dissociation of adsorbed Mo(cyclo[CCHCHCHCHCH]) into Mo* and cyclo[CCHCHCHCHCH]* on Mo(321) / harmonic transition-state theory on r2SCAN+rVV10//rev-vdW-DF2 (remark: the same calculation in rev-vdW-DF2 missed its lab check on barriers; the barrier may be far too high, as the path may not begin at the reactant's lowest pose) / log₁₀ of the forward rate constant k_f (s⁻¹) at 200 °C -2.2 / log₁₀ of the forward rate constant k_f (s⁻¹) at 300 °C 0.3 / log₁₀ of the forward rate constant k_f (s⁻¹) at 400 °C 2.2 / log10 k_b (s⁻¹ per site, unit coverages) at 300 °C 3.3
Ru(CH2CHCH2)(CH2CCH2)* dissociation into Ru(CH2CHCH2)* and CH2CCH2* on Ru(0001) / harmonic transition-state theory on RPBE//rev-vdW-DF2 / log₁₀ of the forward rate constant k_f (s⁻¹) at 200 °C 13.0 / log₁₀ of the forward rate constant k_f (s⁻¹) at 300 °C 13.1 / log₁₀ of the forward rate constant k_f (s⁻¹) at 400 °C 13.1 / log10 k_b (s⁻¹ per site, unit coverages) at 300 °C 8.9